1. β-Ga2O3 [C2/m], C on O's site next to Sn on Ga's site, in its lowest form at each charge: r2SCAN (remark: not checked against measurements) lowest principal value of the elastic dipole tensor for q = +1, E_F = E_VBM (positive = expansive) 0.2 eV, second-largest principal value of the elastic dipole tensor P_ij at q = +1 with the Fermi level at the valence band edge (positive sign for expansion) 16.8 eV, elastic dipole tensor, max. principal value (q = +1, E_F at VBM, > 0 for expansion) 17.7 eV
2. corundum (alumina), fluorine–zinc complex (F_O–Zn_Al), in its lowest form at each charge: r2SCAN (remark: not checked against measurements) lowest principal value of the elastic dipole tensor for q = -2, E_F = E_VBM (positive = expansive) 5.6 eV, second-largest principal value of the elastic dipole tensor P_ij at q = -2 with the Fermi level at the valence band edge (positive sign for expansion) 23.7 eV, elastic dipole tensor, max. principal value (q = -2, E_F at VBM, > 0 for expansion) 29.1 eV
3. cubic yttrium oxide [Ia-3], interstitial tungsten (W_i), in the lowest form on its migration path: HSE06 (remark: the supercell may bias an open shell's anisotropy; not checked against measurements) lowest principal value of the elastic dipole tensor for q = +2, E_F = E_VBM (positive = expansive) 6.5 eV, second-largest principal value of the elastic dipole tensor P_ij at q = +2 with the Fermi level at the valence band edge (positive sign for expansion) 10.2 eV, elastic dipole tensor, max. principal value (q = +2, E_F at VBM, > 0 for expansion) 13.7 eV
4. 3C-SiC [F-43m], Se on Si's site next to a vacancy of Si, in the lowest form on its migration path: HSE06 (remark: not checked against measurements) lowest principal value of the elastic dipole tensor for q = +1, E_F = E_VBM (positive = expansive) -28.0 eV, second-largest principal value of the elastic dipole tensor P_ij at q = +1 with the Fermi level at the valence band edge (positive sign for expansion) -2.3 eV, elastic dipole tensor, max. principal value (q = +1, E_F at VBM, > 0 for expansion) 4.8 eV
5. monoclinic hafnium oxide, calcium–titanium complex (Ca_Hf–Ti_Hf), in its lowest form at each charge: r2SCAN (remark: not checked against measurements) lowest principal value of the elastic dipole tensor for q = -2, E_F = E_VBM (positive = expansive) 0.3 eV, second-largest principal value of the elastic dipole tensor P_ij at q = -2 with the Fermi level at the valence band edge (positive sign for expansion) 5.0 eV, elastic dipole tensor, max. principal value (q = -2, E_F at VBM, > 0 for expansion) 13.4 eV
6. bixbyite indium oxide [Ia-3], magnesium–tungsten complex (Mg_In–W_In), in its lowest form at each charge: DD-r²SCAN (remark: not checked against measurements) lowest principal value of the elastic dipole tensor for q = +2, E_F = E_VBM (positive = expansive) -7.5 eV, second-largest principal value of the elastic dipole tensor P_ij at q = +2 with the Fermi level at the valence band edge (positive sign for expansion) -6.9 eV, elastic dipole tensor, max. principal value (q = +2, E_F at VBM, > 0 for expansion) -5.5 eV
7. c-boron arsenide, boron-site titanium (Ti_B), in its lowest form at each charge: HSE06 (remark: not checked against measurements) lowest principal value of the elastic dipole tensor for q = +1, E_F = E_VBM (positive = expansive) -1.5 eV, second-largest principal value of the elastic dipole tensor P_ij at q = +1 with the Fermi level at the valence band edge (positive sign for expansion) 20.1 eV, elastic dipole tensor, max. principal value (q = +1, E_F at VBM, > 0 for expansion) 20.1 eV
8. monoclinic ZrO2 [P21/c], Ge on Zr's site next to N on O's site, in its lowest form at each charge: HSE06 (remark: not checked against measurements) lowest principal value of the elastic dipole tensor for q = -1, E_F = E_VBM (positive = expansive) -11.9 eV, second-largest principal value of the elastic dipole tensor P_ij at q = -1 with the Fermi level at the valence band edge (positive sign for expansion) 1.1 eV, elastic dipole tensor, max. principal value (q = -1, E_F at VBM, > 0 for expansion) 7.6 eV
9. wurtzite GaN [P63mc], Zn on Ga's site next to interstitial F, in its lowest form at each charge: DD-r²SCAN (remark: not checked against measurements) lowest principal value of the elastic dipole tensor for q = -1, E_F = E_VBM (positive = expansive) 11.3 eV, second-largest principal value of the elastic dipole tensor P_ij at q = -1 with the Fermi level at the valence band edge (positive sign for expansion) 12.7 eV, elastic dipole tensor, max. principal value (q = -1, E_F at VBM, > 0 for expansion) 21.0 eV
10. Si2N2O [Cmc21], F on O's site next to N on O's site, in its lowest form at each charge: DD-r²SCAN (remark: not checked against measurements) algebraically smallest eigenvalue of P_ij, the elastic dipole tensor, in the 0 charge state (positive if the crystal expands) 1.2 eV, intermediate eigenvalue of the elastic dipole tensor in charge state 0 (positive for lattice expansion) 3.2 eV, elastic dipole tensor, max. principal value (q = 0, > 0 for expansion) 5.3 eV
11. zinc telluride [F-43m], phosphorus–vacancy complex (P_Te–V_Zn), in its lowest form at each charge: r2SCAN (remark: not checked against measurements) lowest principal value of the elastic dipole tensor for q = -1, E_F = E_VBM (positive = expansive) -8.4 eV, second-largest principal value of the elastic dipole tensor P_ij at q = -1 with the Fermi level at the valence band edge (positive sign for expansion) -3.8 eV, elastic dipole tensor, max. principal value (q = -1, E_F at VBM, > 0 for expansion) -0.2 eV
12. wurtzite aluminum nitride, magnesium–sulfur complex (Mg_Al–S_N), in its lowest form at each charge: r2SCAN (remark: not checked against measurements) algebraically smallest eigenvalue of P_ij, the elastic dipole tensor, in the 0 charge state (positive if the crystal expands) 17.7 eV, intermediate eigenvalue of the elastic dipole tensor in charge state 0 (positive for lattice expansion) 23.2 eV, elastic dipole tensor, max. principal value (q = 0, > 0 for expansion) 23.2 eV